Computed values

[r²SCAN+rVV10] amorphous HfO2 slab terminated by 6.7 F per nm², reaction MoO2Cl2 → MoO2Cl* + Cl* at a full inhibitor layer of (dimethylamino)trimethylsilane (bound by SiMe3(NMe2) + F* → C2H6N* + SiC3H9F; 2.5 per nm²), 1.19 nm² surface unit cell (remark: not checked against measurements; from a constrained structure, not a true saddle; one patch of a glass that a learned potential made; the slab has a lower form): transition-state energy (relative to the separated reactants) = -0.91 eV, activation barrier (from the adsorbed state) = 0.46 eV, shift of the transition-state energy by the inhibitor (inhibited less uninhibited surface, each at its best site) = 0.03 eV
[optB88-vdW//r²SCAN+rVV10] bare Ru(0001), reaction Hf(NMe2)4 → C8H23HfN4* + H* (by C-H scission; Hf(NMe2)4 = tetrakis(dimethylamido)hafnium) at a full inhibitor layer of butylsilane (bound by SiH3(nBu) → SiC4H10* + H2; 6.3 per nm²), less one molecule per cell,, 1.57 nm² cell (remark: not checked against measurements; a surface atom is drawn up, over an unknown barrier; from a constrained structure, not a true saddle; the reference layer relaxed to a lower form): transition-state energy (relative to the separated reactants) = 4.94 eV, activation barrier (from the adsorbed state) = 5.77 eV, shift of the transition-state energy by the inhibitor (inhibited less uninhibited surface, each at its best site) = 7.66 eV
[optB88-vdW//r²SCAN+rVV10] bare W(110), reaction Hf(NMe2)4 → C8H23HfN4* + H* (by C-H scission; Hf(NMe2)4 = tetrakis(dimethylamido)hafnium) at a full inhibitor layer of imidazole (bound by imidazole → C3H3N2* + ½ H2; 6.1 per nm²), less one molecule per cell,, 1.48 nm² cell (remark: not checked against measurements; the inhibitors move aside, over an unknown barrier): transition-state energy (relative to the separated reactants) = 0.86 eV, activation barrier (from the adsorbed state) = 2.14 eV, shift of the transition-state energy by the inhibitor (inhibited less uninhibited surface, each at its best site) = 3.79 eV
[rev-vdW-DF2//r²SCAN+rVV10] amorphous SiO2 with 4.1 OH per 100 Å² of surface, reaction [C7H5O2]* + HfCl4 → Cl* + [C7H5O2]HfCl3 at a full inhibitor layer of benzoic acid (bound by PhCOOH + OH* → C7H5O2* + H2O; 3.4 per nm²), 1.45 nm² surface unit cell (remark: not checked against measurements; an unconfirmed saddle; one patch of a glass that a learned potential made; the slab has a lower form): transition-state energy (relative to the separated reactants) = 0.42 eV, activation barrier (from the adsorbed state) = 1.19 eV
[optB88-vdW//r²SCAN+rVV10] TiN(100) (clean surface), reaction MoO2(acac)2 → C10H13MoO6* + H* (by C-H scission, on the surface's metal atoms; MoO2(acac)2 = bis(acetylacetonato)dioxomolybdenum) at a full inhibitor layer of aniline (bound by aniline → C6H6N* + ½ H2; 4.5 per nm²), 1.78 nm² surface unit cell (remark: not checked against measurements; from a constrained structure, not a true saddle; its electronic state is in doubt): transition-state energy (relative to the separated reactants) = 2.68 eV, activation barrier (from the adsorbed state) = 3.54 eV, shift of the transition-state energy by the inhibitor (inhibited less uninhibited surface, each at its best site) = 6.51 eV
[rev-vdW-DF2//r²SCAN+rVV10] Cu(110) (clean surface), reaction MoCl5 → MoCl5* (between the inhibitors) at a full inhibitor layer of butanethiol (bound by BuSH → C4H9S* + ½ H2; 5.6 per nm²), less one molecule per cell,, 1.08 nm² surface unit cell (remark: not checked against measurements; the inhibitors move aside, over an unknown barrier; the top may be a constrained point on the way into the layer): transition-state energy (relative to the separated reactants) = -0.73 eV